Task: estimate the r²SCAN+rVV10 result for TlAsO₂ [P2₁/c].
Answer: calculated band-gap energy 2.8 eV

Q: What does r2SCAN give for KHf₂TiN₄ [Pm]?
A: The shear modulus is 99 GPa and the E is 245 GPa.

Task: estimate the r2SCAN result for MoCrAl3Si [P4mm].
Answer: magnetic moment 0.0 μB/atom

Q: What does r2SCAN give for the (001) surface of Ba2CaZn2 [I4/mmm] (remark: on (001), next to Ba, Ca and Zn)?
A: The dissociation barrier of adsorbed N₂ (r2SCAN) is 0.47 eV, the transition-state (TS) energy for N₂ splitting at the r2SCAN level is -0.44 eV and the DFT-r2SCAN energy of side-by-side N₂ dissociation products is -1.90 eV.

Task: estimate the r2SCAN result for Pd₆HgAl [Fm3̄m].
Answer: compression modulus 168 GPa

Task: estimate the r²SCAN+rVV10 result for caesium aluminate [Fd3̄m].
Answer: compression modulus 105 GPa

Task: estimate the the study of adsorption in HSE06+D4 (starting from r²SCAN's structures) result for the (001) surface of Li₈Th₃HfTe₁₂ [C2] (slab: large).
Answer: HSE06-D4 adsorption energy of CO -0.94 eV

Q: What does LDA give for Zr₅In₇Ga₅Sn₃ [F222]?
A: The atomic volume is 20 Å3/atom.

Task: estimate the r²SCAN+rVV10 result for Mg2TlSn2As5 [P-4].
Answer: calculated band-gap energy 0.4 eV

Q: What does r2SCAN give for Ba₂Nb₇O₈Cl₂ [I4/mmm]?
A: The area-averaged γ of the equilibrium crystal shape (ECS) is 0.37 J/m^2, the largest {hkl} Wulff area fraction is 78 %, the particle flatness (Wulff model) is 7.18, the Wulff shape elongation is 1, the ECS sphericity is 0.52 and the energy of formation of a 5 nm nanocrystal is -2.324 eV atom⁻¹.

Task: estimate the r²SCAN+U+rVV10 result for CuTcO₄ [Pna2₁].
Answer: ρ 4.15 g/cm^3 and formation energy with respect to competing phases 55 meV atom⁻¹

Q: What does r2SCAN give for Hf26Ta4Mo2C19N13 [P4/mmm]?
A: The shear modulus is 186 GPa and the E is 454 GPa.

Q: What does r2SCAN give for CsTi₂W₅Si₁₄N₂₈ [Pm]?
A: The ρ is 4.84 g/cm^3, the formation energy with respect to competing phases is 34 meV atom⁻¹, the energy of cohesion is 6.14 eV atom⁻¹ and the D(EF) is 0.11 per eV per atom.

Task: estimate the r2SCAN result for Ba3InO [Imma].
Answer: atomic volume 33 Å3/atom

Task: estimate the r2SCAN result for Ac₃SnS₂ [Pmma].
Answer: ρ 7.32 g/cm^3, formation energy with respect to competing phases 30 meV atom⁻¹, energy of cohesion 5.08 eV atom⁻¹ and D(EF) 0.33 per eV per atom

Task: estimate the r²SCAN+rVV10 result for the (110) surface of Cs2PdI4 [P4/mmm].
Answer: E_surf 0.2 J/m^2